DFT results

TlPO$_{3}$ in P2$_{1}$/c, monoclinic, (001) facet, 12.1 Å thick film by r2SCAN meta-GGA → surface formation energy 0.2 J m⁻²
CrP2 in C2/m, (100) surface, 10.6 Å film by MS1 (remark: doubtful: it includes the strain energy of another functional's geometry) → surface formation energy 1.5 J m⁻²
RbZnP in P63/mmc, (11-20) surface, 10.1 Å film by PET-OMat-S (machine-learned potential) → surface formation energy 0.4 J m⁻²
ScSbTe3 in Pnma, (010) surface, 4.2 Å film by WC (remark: doubtful: it includes the strain energy of another functional's geometry) → surface formation energy 0.4 J m⁻²
PdNiCu$_{4}$ in P4/mmm, tetragonal, (101) facet, 10.2 Å thick film by WC (remark: doubtful: it includes the strain energy of another functional's geometry) → surface formation energy 2.3 J m⁻²
Sr2Pd2In3 in C2/m, (001) surface, 13.9 Å film by PET-MAD-S 1.6 (machine-learned potential) → surface formation energy 0.9 J m⁻²
IrNi5Zn6 in Cmmm, (010) surface, 6.1 Å film by DFT-LDA (remark: doubtful: it includes the strain energy of another functional's geometry) → surface formation energy 2.6 J m⁻²
WNi$_{4}$ in I4/m, tetragonal, (101) facet, 11.9 Å thick film by OFR2 (remark: doubtful: it includes the strain energy of another functional's geometry) → surface formation energy 3.1 J m⁻²
Ba$_{2}$SnTe$_{3}$ in P-3m1, trigonal, (11-20) facet, 7.1 Å thick film by GGA-PBEsol → surface formation energy 0.5 J m⁻²
Zr$_{4}$N in Cmce, orthorhombic, (110) facet, 11.1 Å thick film by PET-OMat-S (machine-learned potential) → surface formation energy 1.9 J m⁻²
CsCaMnCl6 in C2, (100) surface, 10.4 Å film by HSE06 hybrid DFT → surface formation energy 0.1 J m⁻²
CuAl2-type Cr$_{2}$B, (100) facet, 5.1 Å thick film by PET-OMat-S (machine-learned potential) → surface formation energy 4.1 J m⁻²
ordered In$_{0.5}$Ga$_{0.5}$S in P2$_{1}$/m, monoclinic, (010) facet, 11.0 Å thick film by DFT-LDA (remark: doubtful: it includes the strain energy of another functional's geometry) → surface formation energy 0.4 J m⁻²
ordered NbAs$_{0.5}$P$_{0.5}$ in Imm2, orthorhombic, (010) facet, 15.3 Å thick film by GGA-PBEsol → surface formation energy 2.6 J m⁻²
AuCu$_{5}$ in Cmmm, orthorhombic, (100) facet, 3.7 Å thick film by PET-OMat-S (machine-learned potential) → surface formation energy 1.5 J m⁻²
Cr$_{3}$Al$_{4}$ in I4/mmm, tetragonal, (100) facet, 7.5 Å thick film by r2SCAN meta-GGA (remark: doubtful: it includes the strain energy of another functional's geometry) → surface formation energy 1.9 J m⁻²
LaAuN in P4/nmm, tetragonal, (100) facet, 3.6 Å thick film by r2SCAN meta-GGA → surface formation energy 1.1 J m⁻²
Rb$_{2}$KRhF$_{6}$ in Fm-3m, cubic, (110) facet, 12.6 Å thick film by HSE06 hybrid DFT → surface formation energy 0.3 J m⁻²
CuGePS in R3m, rhombohedral, (11-20) facet, 5.6 Å thick film by r2SCAN meta-GGA → surface formation energy 0.7 J m⁻²
ordered Cs$_{1.5}$Rb$_{1.5}$Bi in P3m1, trigonal, (11-20) facet, 16.1 Å thick film by GGA-PBEsol → surface formation energy 0.2 J m⁻²
ordered Cd$_{0.8}$Zn$_{0.2}$S in Imm2, orthorhombic, (100) facet, 4.0 Å thick film by GGA-PBEsol → surface formation energy 0.4 J m⁻²
In$_{2}$AlSb$_{3}$ in Pmmn, orthorhombic, (100) facet, 10.0 Å thick film by GGA-PBEsol → surface formation energy 0.4 J m⁻²
VCoGe in Pnma, orthorhombic, (100) facet, 14.9 Å thick film by r2SCAN meta-GGA → surface formation energy 2.2 J m⁻²
In2Al in C2/c, (001) surface, 6.7 Å film by PBEsol+D3(BJ) (remark: doubtful: it includes the strain energy of another functional's geometry) → surface formation energy 0.9 J m⁻²